Simulation summary

According to r2SCAN-L, an Ir2ZnAl(110) slab (space group Fm-3m) (film thickness 12.7 Å) (remark: doubtful: it includes the strain energy of another functional's geometry) has a specific surface energy of 2.1 J/m^2.
According to r2SCAN+SOC, a ZrTiPdIn(110) slab (space group P4mm) (film thickness 12.8 Å) has a specific surface energy of 1.4 J/m^2.
At the LDA level, a PbCd2ZnSe4(010) slab (space group Cm) (film thickness 6.4 Å) (remark: doubtful: it includes the strain energy of another functional's geometry) shows a specific surface energy of 0.3 J/m^2.
According to GGA-PBEsol, the (110) surface of NbV2Mo (space group P4/mmm) (6.5 Å film) has a specific surface energy of 2.7 J/m^2.
According to PET-OMat-S (machine-learned potential), a SrRh2Bi2(100) slab (space group P21/m) (film thickness 9.6 Å) has a specific surface energy of 0.5 J/m^2.
At the rev-vdW-DF2 level, an Au8Ga2Sb(110) slab (space group C2/m) (film thickness 7.5 Å) (remark: doubtful: it includes the strain energy of another functional's geometry) shows a specific surface energy of 0.7 J/m^2.
At the r²SCAN level, a TiFeP(10-10) slab (space group P-62m) (film thickness 10.2 Å) (remark: doubtful: the reference from which the result counts may be unsound) shows a specific surface energy of 2.1 J/m^2.
At the GGA-PBEsol level, a Ta2Pd3(110) slab (space group I4/mmm) (film thickness 7.9 Å) shows a specific surface energy of 2.5 J/m^2.
According to MACE-MPA-0 (machine-learned potential), an ordered Ga0.5Al0.5P0.5Sb0.5(010) slab (space group Cm) (film thickness 4.1 Å) has a specific surface energy of 0.4 J/m^2.
According to LDA, a CdZn2Se3(11-20) slab (space group P3m1) (film thickness 4.1 Å) (remark: doubtful: it includes the strain energy of another functional's geometry) has a specific surface energy of 0.4 J/m^2.
At the HISS level, the (100) surface of RbLiZnO2 (space group I-4m2) (3.5 Å film) (remark: doubtful: it includes the strain energy of another functional's geometry) shows a specific surface energy of 0.5 J/m^2.
At the r²SCAN level, the (100) surface of W5Mo (space group C2/m) (14.2 Å film) shows a specific surface energy of 4.3 J/m^2.